{"formula": "surface reaction C2H6(ads) → C2H5(ads) + H(ads) on ScSi(010) with mixed Sc/Si termination (c < a < b)", "xc": "RPBE//rev-vdW-DF2", "barrier height from the adsorbed reactant to the transition state [eV]": 1.39, "transition-state energy referenced to the vapor-phase reactant [eV]": 1.46}
{"formula": "gaseous Ge(hmds)(OH)", "case": "name: (bis(trimethylsilyl)amido)(hydroxo)germanium", "xc": "binary-encounter-Bethe (BEB) theory on Hartree-Fock orbitals with an ωB97M-V threshold", "remark": "not checked against measurements", "total electron impact ionisation cross-section at 70 eV [Å²]": 30.1, "total electron impact ionisation cross-section at 100 eV [Å²]": 29.1, "total electron impact ionisation cross-section at 200 eV [Å²]": 22.8, "total electron impact ionisation cross-section at 500 eV [Å²]": 13.3, "total electron impact ionisation cross-section at 1000 eV [Å²]": 7.99}
{"formula": "ZrC", "sg": "No. 225", "case": "pure shear stress on the (110) plane in the [1-10] direction", "xc": "r2SCAN", "remark": "past the first instability in r2SCAN", "E_strain at shear strain γ = 14% [meV atom⁻¹]": 134.1, "E_strain at shear strain γ = 17.5% [meV atom⁻¹]": 201.2, "E_strain at shear strain γ = 21% [meV atom⁻¹]": 275.8, "E_strain at shear strain γ = 24.5% [meV atom⁻¹]": 355.8, "E_strain at shear strain γ = 28% [meV atom⁻¹]": 439.1, "E_strain at shear strain γ = 31.5% [meV atom⁻¹]": 521.9}
{"formula": "a-InGaZnO (In:Ga:Zn = 5:1:6)", "case": "O atom (bonded to 4 Zn; 2.90 Å from the defect) at an O vacancy with one H 3.7 Å away (charge -1; as H on metal; the missing O was bonded to 2 In and 2 Zn; the metals nearest to the vacant site are Zn at 1.8 Å, In at 2.0 Å, Zn at 2.3 Å, In at 2.7 Å and In at 3.4 Å)", "xc": "r2SCAN", "remark": "not checked against measurements; a learned potential made the glass; it may ionize in a larger cell; metals trap two of the electrons, and in HSE06 such forms are almost never as stable as charge +1; without the cell's charged background, about 0.2 eV higher per unit of positive charge; with the core hole its sign may differ", "O 1s binding energy shift in the initial-state approximation, relative to the O mean in the pristine film [eV]": 0.03, "initial-state oxygen 1s core-electron binding energy minus that of the same atom without the defect [eV]": -0.06}
{"formula": "4-layer stack of H-MoTe2 in AbA BcB CaC AcA stacking", "case": "sites labeled bottom to top, uppercase for anions and lowercase for cations", "xc": "rev-vdW-DF2", "remark": "not checked against measurements; sensitive to the choice of valence shells", "interlayer binding energy per unit area per interface [meV Å⁻²]": 23.22}
{"formula": "MgO", "sg": "Fm-3m", "case": "P on O's site, charge -1", "xc": "HSE06 (partly with r2SCAN force constants) + T-matrix", "remark": "not checked against measurements; the defect's scattering is probably a little low; a charged defect's resonance can depend on the cell's size", "lowest resonance frequency of phonon scattering from scattering phase shifts, sharp and broad resonances alike [THz]": 5.8}
{"formula": "TiSi2", "sg": "Cmcm", "case": "Zr migration by the vacancy mechanism, on Ti's site, paired with a vacancy of Ti, axes a < c < b, rich limits set by the pure elements or spontaneous vacancies, ignoring other compounds", "xc": "PBEsol on r2SCAN geometries", "remark": "the same calculation in r2SCAN missed its lab check; an upper bound; diffusion in real samples may be far faster", "activation energy for diffusion including vacancy formation in the titanium-rich limit [eV]": 8.60, "activation energy for diffusion including vacancy formation in the silicon-rich limit [eV]": 6.59}
{"formula": "PdSi", "sg": "No. 62", "case": "cleavage along the (101) plane, MnP structure, setting with c > a > b, interlayer spacing 0.85 Å at the cut, Si termination on both surfaces", "xc": "r2SCAN+rVV10 on r2SCAN geometries", "remark": "not checked against measurements", "ideal work of separation to form two surfaces relaxed with (1×1) periodicity [J/m^2]": 3.20, "unrelaxed cleavage energy (total for both faces) [J/m^2]": 3.78, "σ_max of the rigid traction–separation curve (estimated at the r²SCAN peak position) [GPa]": 26.0}
{"formula": "an N vacancy with added 2 H near the interface of pseudomorphic Al0.25Ga0.75N on GaN(0001)", "case": "1.6 Å into the GaN from interface 1, the Ga face, (0001), of GaN against Al0.25Ga0.75N", "xc": "HISS", "remark": "one site in one model; shallow levels aren't counted; the passivant doesn't stay bonded at the defect; its depth differs with its charge", "stable charge state at the VBM of GaN [e]": 3, "stable defect charge state at E_F = E_C of GaN [e]": -1}
{"formula": "Ni3Si", "sg": "Pm-3m", "case": "I migration by the interstitial mechanism, at rest I takes a site of Si and pushes that atom out", "xc": "PBEsol on rescaled r2SCAN geometries", "remark": "not checked against measurements; the lowest interstitial has a host atom off its site, which may take a high barrier to reach; the whole cell distorts with the interstitial, so it may depend much on the cell's size; the small cell strains the interstitial, raising its energy; the small cell strains the saddle, raising its energy; a lower path may have been missed; reaching this path from the most stable site may cost more", "migration barrier for 3D diffusion without ZPE correction [eV]": 2.00, "ZPE-corrected 3D migration barrier (ZPE from r2SCAN) [eV]": 1.99}
{"formula": "P diffusion along the Σ5 (310)[001] symmetric tilt grain boundary in fcc Rh", "xc": "r2SCAN", "remark": "this method missed its lab check", "activation energy for migration of the P–vacancy pair on Rh sites along [001] [eV]": 1.21, "activation energy for migration of the P–vacancy pair on Rh sites along [1-30] [eV]": 1.21, "P interstitial(cy) migration barrier along [001] [eV]": 1.36, "P interstitial(cy) migration barrier along [1-30] [eV]": 1.61}
{"formula": "clean m-HfO2(-111)", "case": "N atom (in C6H18N3Zr; bonded to 2 C and Zr, and to Hf of the surface; one of 2 alike) of the adsorbed product of the step Zr(NMe2)4 → Zr(NMe2)3* + NMe2*, coverage = 0.76/nm2", "xc": "PBEsol ΔSCF on r2SCAN+rVV10 geometries", "remark": "its lab check passed, but had no case like this; the product may have lower forms", "N 1s binding energy (referenced to the vacuum level of the adsorbate-free surface, calibrated to one measured line) [eV]": 403.46}
{"formula": "the gas-phase abstraction Ni(Me-amd)2 + H → Ni(CH3NC(CH2)NCH3)(Me-amd) + H2", "case": "Me-amd: N,N'-dimethylacetamidinate", "xc": "r2SCAN-D4//ωB97X-D3(BJ)", "remark": "the same calculation in ωB97M-V missed its lab check on activation energies", "298 K activation enthalpy for the doublet channel measured from the separated-reactant asymptote [kJ mol⁻¹]": -6.6}
{"formula": "amorphous HfO2 on amorphous In2O3", "case": "In atom (bonded to 5 O at 2.08 to 2.21 Å and 1 N at 2.27 Å; bonded to the added N; 3.4 Å into the amorphous In2O3 from the interface) at an O vacancy with added N (charge +5; 1.6 Å into the amorphous In2O3 from the interface) in a stack", "xc": "r2SCAN ΔSCF on HSE06 geometries", "remark": "atoms' shifts narrowly missed their lab check; one small model of the interface; includes a wider rearrangement of the stack; atoms move off their sites", "In 3d core-level shift with respect to the mean binding energy in the interior of a-In2O3 without the defect [eV]": 0.34}
{"formula": "amorphous Ga-Zn oxide (Ga:Zn = 5:1)", "case": "Ga atom (neighbours O at 1.80, 1.86 and 1.94 Å; H at 1.55 Å; nearest metal Ga at 2.84 Å; 1.55 Å from the defect) at interstitial H (charge -1; as H on metal; nearest metals Ga at 1.5 Å, Zn at 2.1 Å, Ga at 2.5 Å, Ga at 2.8 Å and Ga at 2.9 Å)", "xc": "HSE06 on r2SCAN geometries", "remark": "such values missed their lab check; a learned potential made the glass; usually not the lowest form at this charge", "C_Q(⁷¹Ga) [MHz]": 26.9, "quadrupole asymmetry parameter η": 0.36}
{"formula": "cubic BAs", "sg": "F-43m", "case": "Sc on B's site, net spin 1 μB at charge +1 and 0 μB at charge 0", "xc": "HISS", "remark": "it has rearranged away from the named sites; one vibration describes it poorly; from an extrapolated curve; such barriers missed their lab check, and real ones can be far lower", "height of the crossing point above the initial-state minimum in the configuration coordinate diagram, hole capture at q = 0 [eV]": 0.06, "non-radiative hole-capture barrier by Marcus theory, starting from charge state 0 [eV]": 0.02}